HISS gives a (10-10)-oriented surface of β2-F6Na2Th (5.2 Å thin film) an electron affinity χ of 0.85 eV.
r²SCAN gives Ag substituting for Pt (4-fold site) in Sr2IrPt3Al4 (C222) (1 in 9) an a-axis lattice constant of 6.133 Å, a unit-cell edge length b of 6.145 Å, a length of lattice vector c of 10.38 Å, a mean distance between the dopant and its 4 nearest neighbours of 2.573 Å and a change in average atomic volume of 0.882 %.